Computed values

We ran r2SCAN on B5Ba2Fe3 (space group #5) and found that its ωp is 1.38 eV, its RMS Fermi velocity is 1.61 ×10⁵ m/s, its ρ0 × λ is 44.5 ×10⁻¹⁶ Ω m², its smallest principal plasma frequency is 1.24 eV, its highest plasma frequency ωp in any direction is 1.53 eV and its product of bulk resistivity and mean free path (ρ0λ) along the optimal axis is 37.2 ×10⁻¹⁶ Ω m².